the Nb (110)/BaO (001) interface was studied in r2SCAN+rVV10, where its interface spacing equals 2.31 Å.
Within r2SCAN+rVV10, the Pt (001)/KTaO3 (110) interface is found to have an interface spacing of 1.89 Å.
Within r2SCAN+rVV10, the Ga (010)/YVO4 (100) interface is found to have an interface spacing of 1.73 Å.
Within r2SCAN+rVV10, the Nb (110)/Sc2O3 (110) interface is found to have an interface spacing of 1.94 Å.
the Rh (001)/Ca-terminated CaSnO3 (010) interface was studied in r2SCAN+rVV10, where its interface spacing equals 2.23 Å.
Within r2SCAN+rVV10, the Ta (110)/baddeleyite-structured ZrO2 (001) interface is found to have an interface spacing of 1.38 Å.
the W (110)/LiF (110) interface was studied in r2SCAN+rVV10, where its interface spacing equals 2.24 Å.
Within r2SCAN+rVV10, the V (110)/LiF (110) interface is found to have an interface spacing of 2.33 Å.
the V (110)/Ta2O5 (100) interface was studied in r2SCAN+rVV10, where its interface spacing equals 1.20 Å.
Within r2SCAN+rVV10, the Rh (001)/HfSiO4 (101) interface is found to have an interface spacing of 2.05 Å.
Within r2SCAN+rVV10, the Rh (111)/TiO2-terminated SrTiO3 (001) interface is found to have an interface spacing of 2.10 Å.
Within r2SCAN+rVV10, the Ta (110)/Sc2O3 (110) interface is found to have an interface spacing of 1.94 Å.